Simulation summary

r²SCAN gives N_O + H near the interface of amorphous HfO₂ on amorphous InGa₃Zn₂O₈ (in the amorphous InGa₃Zn₂O₈, 0.6 Å away from interface 1) (remark: one site in one model; a metastable level in HSE06; the glass itself may hold the carrier; the passivant doesn't stay bonded at the defect; the same calculation in HSE06 missed its lab check) a (+1/0) charge transition level above the VBM of amorphous InGa₃Zn₂O₈ of 0.44 eV. r²SCAN predicts that V_O + N near the interface of a-Al₂O₃ on a-InGa₃Zn₂O₈ (in the amorphous InGa₃Zn₂O₈, 1.1 Å away from interface 1) (remark: one site in one model; the glass itself may hold the carrier; includes a wider rearrangement of the stack; the same calculation in HSE06 missed its lab check) has a (+3/+2) charge transition level above the VBM of amorphous InGa₃Zn₂O₈ of 1.09 eV.